Computed values

At the r2SCAN+rVV10 with HSE06 band edges level, substitutional Ho on the Ca site (HoCa) in CaSn₂F₆ [P1̄] (in the growth environment that most promotes this defect) shows a defect formation energy at mid-gap of 0.34 eV. At the DD-RSH-CAM level, the H interstitial (Hᵢ) in Li₂MgSi [P4̄3m] (remark: further charges may be stable) shows a (+1/-1) CTL above the VBM of 0.07 eV and a (+1/-1) CTL below the CBM of 0.37 eV. At the r2SCAN with spin–orbit coupling level, p-type carriers in K₂Na(NH₂)₃ [P4₂/m] (remark: The holes are so heavy that they may hop rather than move in bands, which the calculation assumes) shows a maximum power factor per unit relaxation time (PF/τ) at 300 K of 3.4 ×10¹⁰ W/(m K² s). At the DFT (r2SCAN) level, Er₂Mg [I4/mmm] shows a ΔE_hull of 12 meV/atom. At the hybrid DFT (HSE06) level, the Ga vacancy (VGa) in CaGa₂Se₄ [I422] shows a (-1/-2) CTL above the VBM of 1.50 eV and a (-1/-2) CTL below the CBM of 1.12 eV. According to r2SCAN with spin–orbit coupling, FeCuGe [P4/nmm] has a magnetocrystalline anisotropy energy per unit volume of -0.057 MJ/m³ and a magneto-crystalline anisotropy energy E_MCA of -0.014 meV per magnetic atom. According to r2SCAN with spin–orbit coupling, CoTa₂S₅ [Cmcm] has an orbital magnetic moment of tantalum with spins along the b axis of -0.018 Bohr magnetons. According to hybrid DFT (HSE06), a substitutionally disordered alloy of ZnSn₀.₆₂₅Ge₀.₃₇₅P₂ [I4̄2d] has a calculated Eg bowing factor of 0.73 eV. At the r2SCAN+rVV10 with HSE06 band edges level, TlBiS₂(0001) (R3̄m) with a CaZn₂P₂(0001) (P3̄m1) overlayer (remark: this method missed its lab check) shows a valence band step from TlBiS₂ to CaZn₂P₂ of -0.07 eV and a conduction band step from TlBiS₂ to CaZn₂P₂ of 1.19 eV. According to DFT (r2SCAN), SrMgPt4 [F-43m] has an electric field gradient (EFG) Vzz at platinum nuclei of -23.4 ×10²¹ V/m² and an EFG asymmetry parameter η at the Pt site of 0.00. At the DFT (r2SCAN) level, RuRh₂Au [P4/mmm] shows an electric field gradient (EFG) Vzz at gold nuclei of 6.89 ×10²¹ V/m², an EFG asymmetry parameter η at the Au site of 0.00, an Au quadrupolar coupling magnitude of 91.1 MHz and a max. NQR freq. (Au) of 45.5 MHz. At the r2SCAN with HSE06 band edges level, substitutional Mg on the Cu site (MgCu) in chalcopyrite CuBS₂ (in the growth environment that most promotes this defect) shows an energy of formation for net charge -1 with the electron chemical potential at the VBM of 5.45 eV. According to DFT (r2SCAN), the Mössbauer signal from 193Ir nuclei in LaRhIrGa₂ [I4̄m2] has a nuclear quadrupole splitting of Ir of 1.51 mm/s, an electric field gradient (EFG) Vzz at iridium nuclei of 9.78 ×10²¹ V/m² and an EFG asymmetry parameter η at the Ir site of 0.00. At the r2SCAN with HSE06 band edges level, Sn on In's site in corundum-type In2O3 [R-3c] (in the growth that favours it most) (remark: further charges may be stable; Its formation energy is below zero at every Fermi level, so either the crystal takes up this defect in bulk, or a competing phase that would limit it isn't listed) shows a defect formation energy at mid-gap of -1.78 eV. At the hybrid DFT (HSE06) level, ErIr₃B₂ [P6/mmm] shows an intrinsic a-axis conductivity per unit relaxation time (σa/τ) at T = 300 K of 250 ×10¹⁸ per Ω m s, an intrinsic a-axis conductivity per unit relaxation time (σa/τ) at T = 600 K of 250 ×10¹⁸ per Ω m s, an intrinsic a-axis conductivity per unit relaxation time (σa/τ) at T = 900 K of 240 ×10¹⁸ per Ω m s, an intrinsic c-axis conductivity per unit relaxation time (σc/τ) at T = 300 K of 570 ×10¹⁸ per Ω m s, an intrinsic c-axis conductivity per unit relaxation time (σc/τ) at T = 600 K of 570 ×10¹⁸ per Ω m s and an intrinsic c-axis conductivity per unit relaxation time (σc/τ) at T = 900 K of 590 ×10¹⁸ per Ω m s. At the DFT (r2SCAN) level, As migration by the vacancy mechanism in Si2N2O [Cmc21] (orthorhombic, on N's site, paired with a vacancy of N, charge +1) (remark: Of the many placings with an O atom on a site of N, only 15 close ones were among the starts; Another path has a saddle only 0.04 eV above this one's top, with an r2SCAN gap of just 0.7 eV) shows an Em in the (1 0 0) plane of 5.12 eV, a max. ETS over solute jumps of 4.29 eV and a three-dimensional diffusion barrier (upper limit) of 7.38 eV. At the DFT (r2SCAN) level, the Mössbauer signal from 197Au nuclei in Ta₂RuAu [I4/mmm] shows a nuclear quadrupole splitting of Au of -0.21 mm/s, an electric field gradient (EFG) Vzz at gold nuclei of -2.00 ×10²¹ V/m² and an EFG asymmetry parameter η at the Au site of 0.00. According to DFT (r2SCAN), CaPt₄Au₈ [I4/mmm] has an electric field gradient (EFG) Vzz at platinum nuclei of -13.2 ×10²¹ V/m² and an EFG asymmetry parameter η at the Pt site of 0.57. According to DFT (r2SCAN), Fe2CrSi [Fm-3m] has a density-of-states mass of conduction electrons of 8.9 m0, a Nc at 300 K of 6.7e+20 per cm³, an energy separation to the next conduction band of the same spin of 0.23 eV, a hole effective mass of 3.0 m0, a valence-band density-of-states effective mass of 6.3 m0 and a VB effective density of states at 300 K of 3.9e+20 per cm³. According to r2SCAN with spin–orbit coupling, TiMnRh₄Zn₂ [P4/mmm] has a magnetocrystalline anisotropy energy per unit volume of 0.85 MJ/m³ and a magneto-crystalline anisotropy energy E_MCA of 0.58 meV per magnetic atom. At the HSE06 with spin–orbit coupling level, p-type carriers in MgC₂ [P4₂/mnm] shows a S at carrier concentration 1e+18 cm⁻³ and T = 900 K of 870 μV K⁻¹, a S at carrier concentration 1e+19 cm⁻³ and T = 900 K of 671 μV K⁻¹, a S at carrier concentration 1e+20 cm⁻³ and T = 900 K of 473 μV K⁻¹ and a S at carrier concentration 1e+21 cm⁻³ and T = 900 K of 277 μV K⁻¹. At the DD-RSH-CAM level, substitutional vanadium on the Cu site in La₃CuSiS₇ [P6₃] (remark: further charges may be stable) shows a (+2/+1) CTL above the VBM of 1.05 eV. According to DFT (r2SCAN), VPdAl₂ [P4/mmm] has a ΔE_hull of 61 meV/atom. At the r2SCAN with spin–orbit coupling level, CaMnO2 [Pmmn] shows a magnetocrystalline anisotropy energy per unit volume of 0.029 MJ/m³ and a magneto-crystalline anisotropy energy E_MCA of 0.0089 meV per magnetic atom. At the r2SCAN and r2SCAN+rVV10 level, Al₃AsSe₃ [Cm] shows a refractive index n for polarisation along θ = 26° from z, φ = 0° from x of 2.452 and a refractive index n for polarisation along θ = 64° from z, φ = 180° from x of 2.472. According to r2SCAN with spin–orbit coupling, MoFeNi₂ [I4̄m2] has a mL(Mo) with spins along the c direction of 0.010 Bohr magnetons, a mL(Fe) with spins along the c direction of 0.047 Bohr magnetons, a molybdenum orbital moment m_orb for S ∥ a of 0.005 Bohr magnetons and an iron orbital moment m_orb for S ∥ a of 0.044 Bohr magnetons. According to DFT (r2SCAN), Ba₃Pd₈Au [R3m] has an electric field gradient (EFG) Vzz at gold nuclei of -5.32 ×10²¹ V/m², an EFG asymmetry parameter η at the Au site of 0.00, an Au quadrupolar coupling magnitude of 70.3 MHz and a max. NQR freq. (Au) of 35.2 MHz. According to DFT (r2SCAN), La₄Cu [I4/m] has an electric field gradient (EFG) Vzz at lanthanum nuclei of 7.07 ×10²¹ V/m², an EFG asymmetry parameter η at the La site of 0.01, a La quadrupolar coupling magnitude of 35.2 MHz, a max. NQR freq. (La) of 7.55 MHz, an electric field gradient (EFG) Vzz at copper nuclei of 0.72 ×10²¹ V/m² and a Cu quadrupolar coupling magnitude of 3.83 MHz. At the hybrid DFT (HSE06) level, the C interstitial (Cᵢ) in amorphous Ti₃₃.₃₃O₆₆.₆₇ (at.%) (mean of the individual site values) (remark: this method failed its lab check; a learned potential made the glass; only 1 of 6 sites gave a value) shows an effective U for charge state +1 of -0.31 eV and an effective U for charge state -1 of 0.15 eV. At the DFT (r2SCAN) level, La₃Pt₂Si₃ [Cmcm] shows an electric field gradient (EFG) Vzz at platinum nuclei of 48.5 ×10²¹ V/m² and an EFG asymmetry parameter η at the Pt site of 0.07. According to r2SCAN+rVV10, K₂HgSnSe₄ [I4̄2m] has an rms displacement of K along c at 298 K of 0.141 angstrom, a K RMS displacement ⊥ c at 298 K of 0.158 angstrom, an rms displacement of Hg along c at 298 K of 0.107 angstrom, a Hg RMS displacement ⊥ c at 298 K of 0.192 angstrom, an rms displacement of Sn along c at 298 K of 0.101 angstrom and a Sn RMS displacement ⊥ c at 298 K of 0.118 angstrom. According to DFT (r2SCAN), Li₆Ir₂Ge [R3̄m] has an Ir quadrupolar coupling magnitude of 363 MHz and a max. NQR freq. (Ir) of 181 MHz.